DFT results

1. Sc2Ta3Ir5 (space group P2_1/m): DFT (r2SCAN) E_compound − E_competing phases 18 meV per atom, Fermi-level density of states 0.40 per eV per atom
2. MgCu2Ag (space group P3): DFT (r2SCAN) E_compound − E_competing phases 19 meV per atom
3. AgCu2Se2 (space group Pmma): r²SCAN+rVV10 E_compound − E_competing phases 39 meV per atom, cohesive energy (E_coh) 3.48 eV per atom, Fermi-level density of states 0.45 per eV per atom
4. Co2In2Si3 (space group P-3m1): DFT (r2SCAN) E_compound − E_competing phases 58 meV per atom, Fermi-level density of states 0.31 per eV per atom
5. NbVO5 (space group P4_2/m): DFT (r2SCAN) E_compound − E_competing phases 175 meV per atom
6. CaNiMoO6 (space group P-1): r²SCAN+U E_compound − E_competing phases 94 meV per atom
7. Zr4V3CrAs4 (space group Pm): DFT (r2SCAN) E_compound − E_competing phases 36 meV per atom, Fermi-level density of states 0.25 per eV per atom
8. Ni7O8 (space group C2/m): r²SCAN+U E_compound − E_competing phases 60 meV per atom
9. Sr2YCoO5 (space group P-1): r²SCAN+U E_compound − E_competing phases 24 meV per atom
10. LiNbFe2P2 (space group P4/nmm): DFT (r2SCAN) E_compound − E_competing phases 38 meV per atom, Fermi-level density of states 0.31 per eV per atom
11. VAsO5 (space group P1): DFT (r2SCAN) E_compound − E_competing phases 193 meV per atom
12. Ta2Ni4Ir3Se (space group Immm): r²SCAN+rVV10 E_compound − E_competing phases 23 meV per atom, Fermi-level density of states 0.35 per eV per atom
13. CoGaNbS4 (space group Pm): r²SCAN+rVV10 E_compound − E_competing phases 50 meV per atom
14. Cs12GaGe4NbS18 (space group Cm): r²SCAN+rVV10 E_compound − E_competing phases 22 meV per atom, cohesive energy (E_coh) 3.76 eV per atom
15. Au2HgAs2 (space group Cmcm): r²SCAN+rVV10 E_compound − E_competing phases 25 meV per atom
16. Sc2Zr5O10Se2S (space group R3m): r²SCAN+rVV10 E_compound − E_competing phases 47 meV per atom
17. BaInAlSi (space group Pmn2_1): DFT (r2SCAN) E_compound − E_competing phases 61 meV per atom, cohesive energy (E_coh) 3.59 eV per atom, Fermi-level density of states 0.13 per eV per atom
18. HgZnAs4 (space group C2): r²SCAN+rVV10 E_compound − E_competing phases 48 meV per atom
19. Sn3Sb2Te6 (space group R-3m): r²SCAN+rVV10 E_compound − E_competing phases 15 meV per atom, Fermi-level density of states 0.04 per eV per atom
20. Cr2Ge3O10 (space group Cm): r²SCAN+rVV10 E_compound − E_competing phases 26 meV per atom, cohesive energy (E_coh) 5.22 eV per atom
21. YMnCoSi2 (space group I-4m2): DFT (r2SCAN) E_compound − E_competing phases 24 meV per atom
22. Fr4SrCdPo4 (space group I222): r²SCAN+rVV10 E_compound − E_competing phases 47 meV per atom
23. Mg3IrO6 (space group Ia-3): DFT (r2SCAN) E_compound − E_competing phases 40 meV per atom
24. Mn4AlSnGe (space group P4/nmm): DFT (r2SCAN) E_compound − E_competing phases 65 meV per atom, Fermi-level density of states 0.47 per eV per atom
25. Ag5Au3Si2 (space group Pmma): DFT (r2SCAN) E_compound − E_competing phases 25 meV per atom, Fermi-level density of states 0.23 per eV per atom
26. Ruddlesden-Popper Sr3Mo2O7: r²SCAN+rVV10 E_compound − E_competing phases 0 meV per atom, Fermi-level density of states 0.34 per eV per atom
27. ScGa3O3 (space group C2/m): DFT (r2SCAN) E_compound − E_competing phases 118 meV per atom, cohesive energy (E_coh) 5.03 eV per atom
28. MnInAl2 (space group P4/nmm): DFT (r2SCAN) E_compound − E_competing phases 34 meV per atom, cohesive energy (E_coh) 3.37 eV per atom
29. Li36Ni9Ge2O31 (space group C2): r²SCAN+U E_compound − E_competing phases 42 meV per atom
30. Co2Pd7Te6 (space group C2): DFT (r2SCAN) E_compound − E_competing phases 71 meV per atom, cohesive energy (E_coh) 3.71 eV per atom, Fermi-level density of states 0.43 per eV per atom
31. BeSiN2 (space group Pmc2_1): DFT (r2SCAN) E_compound − E_competing phases -139 meV per atom
32. Rh2GeS5 (space group C2): r²SCAN+rVV10 E_compound − E_competing phases 21 meV per atom, cohesive energy (E_coh) 4.42 eV per atom